5-layer stack of BN in Ab Ca Ab Bc Cb stacking, sites lettered from the bottom, anions in capitals by r2SCAN+rVV10 (remark: not checked against measurements) => conduction band edge at M with respect to the vacuum level above the slab -1.188 eV, projected weight of the lowest-energy conduction band state on layer 1 from the bottom 1 %, projected weight of the lowest-energy conduction band state on layer 2 from the bottom 7 %, projected weight of the lowest-energy conduction band state on layer 3 from the bottom 23 %, projected weight of the lowest-energy conduction band state on layer 4 from the bottom 45 %, projected weight of the lowest-energy conduction band state on layer 5 from the bottom 23 %
unsupported 3-cation-layer Hf0.5Zr0.5O2 (100) slab cleaved from the antipolar Pbca phase, indexed on a 10.0 × 5.2 × 5.1 Å cell, Hf and Zr in alternate planes, bare by r2SCAN+rVV10 (remark: not checked against measurements) => polymorph energy of the bulk from which the slab was cut, measured from the monoclinic (P21/c) bulk 21.6 meV per cation
bare germanium (001) wafer surface, 2×1 reconstructed, reaction SiH4(g) → SiH3* + H* (dissociative adsorption) at the two atoms of one dimer (bare Ge and bare Ge), 2.56 nm² cell by r2SCAN+rVV10 => d(Si-Ge) of the new bond, product 2.37 Å, d(H-Ge) of the new bond, product 1.54 Å
decomposition of surface-bound WO2Br to surface-bound WOBr and oxygen adatom on W(110) by harmonic transition-state theory on rev-vdW-DF2 (remark: this method missed its lab check on barriers) => log₁₀ of the forward rate constant kf (s⁻¹) at 200 °C 11.1, log₁₀ of the forward rate constant kf (s⁻¹) at 300 °C 11.4, log₁₀ of the forward rate constant kf (s⁻¹) at 400 °C 11.7, log10(k_rev/s⁻¹) at 300 °C, per site at unit coverages 3.3
Li2AuIn in F-43m by DFT (r2SCAN) (remark: not checked against measurements) => open-sheet share of the Fermi surface area 88 %, contribution of closed hole sheets to the total Fermi surface area 12 %
amorphous In-Ga-Zn oxide (In:Ga:Zn = 2:3:1), Ga atom (neighbours O at 1.82, 1.83 and 1.88 Å; H at 1.54 Å; nearest metal Ga at 2.95 Å; 1.54 Å from the defect) at an O vacancy holding one H (charge -1; as H on metal; the missing O was bonded to 1 In and 2 Ga; nearest metals Ga at 1.8 Å, Ga at 1.8 Å, In at 2.1 Å, Ga at 3.6 Å and Ga at 3.6 Å) by LAK ΔSCF on r2SCAN geometries (remark: not checked against measurements; a learned potential made the glass; it may ionize in a larger cell; metals trap two of the electrons, and in HSE06 such forms are almost never as stable as charge +1; without the cell's charged background, about 0.2 eV higher per unit of positive charge) => ΔEB(Ga 2p) with respect to the pristine-film Ga average -0.45 eV
dehydrated a-SiO2 surface carrying free OH groups (1.4 per nm²) alongside strained, exposed Si atoms, surface Si atom (bonded to 4 O, and to N of the adsorbate; 1.5 Å below the adsorbate-free surface's top heavy atom) beside intact adsorbed NH3, coverage 0.69 per nm² by r2SCAN on r2SCAN+rVV10 geometries (remark: one small patch, and a learned potential made the glass; the surface is metastable, as it has a lower form) => ground-state QTAIM charge of Si 3.21 e, Bader atomic charge q(Si) in the core-hole final state, hole charge counted 3.30 e
InGaZnO4 in a low-density amorphous state at 4.75 g/cm³, Zn atom (bonded to 3 O at 1.84 to 1.96 Å), defect-free, quenched sample 7 by DFT (r2SCAN) (remark: such values missed their lab check; a learned potential made the glass) => ⁶⁷Zn quadrupolar coupling constant C_Q 52.2 MHz, electric-field-gradient (EFG) asymmetry η 0.63
AlN(10-10) with 1 ML NH2 atop surface Al and 1 ML H atop surface N (one per site), band of the wag of NH2 bonded to Al (one mode per cell) at the reacting site after the step N-H* + Hf(NMe2)4 → N-Hf(NMe2)3* + HNMe2, 0.9 nm² cell by rev-vdW-DF2 (remark: the product may have lower forms; less sure, as it couples to atoms that were held) => harmonic frequency 657 cm^-1
hydroxylated (0001) face of hexagonal-phase La2O3 in a rearranged configuration with OH, after exchanging 10.0 OH per square nanometer for chlorine, 1.20 nm² cell by rev-vdW-DF2//r2SCAN+rVV10 (remark: a rebuilt layer, which a real surface needn't reach) => vacuum level offset between the modified and unmodified surfaces (modified minus unmodified), referenced to the bulk-like region of the slab 2.01 eV
substitutional Hf at a top-layer Si site of the Si-terminated C54-TiSi2(111) surface, axes a < b < c, Hf relaxes off the site by rev-vdW-DF2 (remark: the clean surface is partly reconstructed) => height of Hf relative to the top atomic plane of the clean surface 0.58 Å, Hf off-centering distance 2.21 Å, shortest d(Hf–Si) 2.62 Å, shortest d(Hf–Ti) 2.64 Å, QTAIM charge of Hf 0.78 e, largest atomic displacement in the host lattice 0.49 Å
a-Al2O3 (7.2 OH/nm²), reaction O-H* + AlMe2(OiPr) → O-AlMe(OiPr)* + CH4 (AlMe2(OiPr) = isopropoxodimethylaluminium) at a full inhibitor layer of acetylacetone (enol) (bound by Hacac + OH* → C5H7O2* + H2O; 3.6 per nm²), less one molecule per cell,, 1.11 nm² cell, gas at 10 Pa by transition-state theory on rev-vdW-DF2//r2SCAN+rVV10 (remark: not checked against measurements; one patch of a glass that a learned potential made; the slab has a lower form; with estimated vibrations) => log10(r_net / s⁻¹) per site at 150 °C, competing reactions neglected -1.6, log10(r_net / s⁻¹) per site at 250 °C, competing reactions neglected -1.8, log10(r_net / s⁻¹) per site at 350 °C, competing reactions neglected -1.9
gaseous GeMe(OMe), name: methoxo(methyl)germanium by ωB97X-D3(BJ) => zero-point energy correction 2.114 eV
bare NiAl(110) following nitrogen adsorption, 13.0 × 10¹⁴ cm⁻² N added, 0.92 nm² cell by r2SCAN+rVV10 (remark: a rebuilt layer, which a real surface needn't reach) => average Bader charge on added N atoms coordinated to 3 Al -2.43 e, d_N-Al (avg.), added N bound to 3 Al 1.802 Å
CH3C(CH2)C(CH2)CH2* + O* → CH3C(CH)C(CH2)CH2* + OH* on Ru(10-15) by RPBE//rev-vdW-DF2 (remark: not checked against measurements) => ΔEr (each adsorbed species calculated separately) 0.27 eV
a-TiO2 (4.1 OH nm⁻²) with adsorbed Mo(CO)5 formed from Mo(CO)6 by release of CO, reaction Mo(CO)5* + H2 → Mo(CO)5(H2) (which leaves the surface), 1.46 nm² cell by r2SCAN+rVV10 (remark: not checked against measurements; one patch of a glass that a learned potential made) => ETS − EIS, with the adsorbed state as initial state (IS) 0.74 eV, TS energy relative to separated reactants 0.67 eV, reaction energy to the adsorbed products, relative to the separated reactants 0.17 eV, overall reaction energy, separated reactants to separated products 0.88 eV, energy of desorption of the volatile product 0.71 eV
tetragonal (P42/nmc) Hf0.5Zr0.5O2 with Mg on 3.12% of the cation sites and compensating vacancies on 1.56% of the O sites, clamped to the polar phase's (111) plane at -3% biaxial strain, in its own lowest orientation, one quasi-random Zr16Hf15MgO63 cell by r2SCAN+rVV10 (remark: the tetragonal cell is distorted, and is tetragonal only on average) => average AIM (Bader) charge of Mg 1.76 e, average AIM (Bader) charge of Hf 2.72 e, average AIM (Bader) charge of Zr 2.68 e, average AIM (Bader) charge of O -1.36 e
cubic zinc-blende ZnO with 25% of the cations substituted by Cd, stress-free, one quasi-random Zn36Cd12O48 cell by DFT (LDA) (remark: not checked against measurements) => lattice parameter a 4.608 Å
free pair of neutral titanium and rhenium atoms, lowest electronic state found, relative to the separate atoms by scalar-relativistic PBE0 (remark: not checked against measurements) => interaction energy at a separation of 0.7 Å 652.1 eV, interaction energy at a separation of 0.8 Å 370.8 eV, interaction energy at a separation of 0.9 Å 214.2 eV
uncovered (110) face of molybdenum, Cl atom (bonded to Al, and to 2 Mo of the surface) of intact adsorbed AlCl3, coverage 0.89 per nm² by r2SCAN+rVV10 (remark: at best metastable, as a reacted form is lower) => Cl-Al bond distance 2.41 Å, shortest Cl–Mo_surf bond distance 2.58 Å, d_max(Cl–Mo_surf) 2.66 Å, vertical distance above the highest heavy atom of the adsorbate-free surface 2.3 Å
clean (10-10)-oriented InN surface, reaction GaCH3(g) → GaCH3* (adsorption of a growth species), 1.61 nm² cell by RPBE//r2SCAN+rVV10 (remark: not checked against measurements) => adsorption energy E_ads (negative if bound) -2.15 eV
uncharged aqueous species [Ge(C2H4NO2)2(OH)2], octahedral, singlet, ligand bound by 2 amine N and 2 carboxyl O; ligand, in any protonation state: glycinate by B3LYP-D4/C-PCM with no outer waters => highest harmonic vibrational frequency 3800 cm^-1
bixbyite In2O3, N_i defect, charge +1, spin 1, about C1 symmetry, nucleus: In with 5 O at 2.07 to 2.22 Å and 1 N at 2.42 Å, 2.42 Å from the atom with the most spin by r2SCAN on HSE06 geometries => e²Qq/h of ¹¹⁵In 134 MHz, atomic spin population (Voronoi partitioning) 0.019 electrons
TiAl3 in I4/mmm, Pt impurity, rich limits set by the pure elements or spontaneous vacancies, ignoring other compounds by DFT (r2SCAN) (remark: this method missed its lab check; this route is in doubt) => activation energy for Al-vacancy-mediated diffusion at equilibrium under Ti-rich conditions, referenced to the most stable site 3.14 eV, Q (V_Al mechanism, equilibrium, Al-rich, from the most stable site) 4.42 eV